With r2SCAN+rVV10, we obtain for a single Co atom adsorbed on Al(111) at a biaxial strain of −3% (remark: functionals disagree on its spin) a d_min(adatom–Al) at the saddle point of the lowest-energy hopping path of 2.38 Å, a z_TS − z_top(clean) for the lowest-barrier hop of 1.72 Å, an atoms-in-molecules (AIM) charge at the saddle point of the minimum-barrier hop of -1.26 e and a magnitude of the adatom's Hirshfeld spin moment at the transition state of the lowest-barrier hop of 1.90 Bohr magnetons.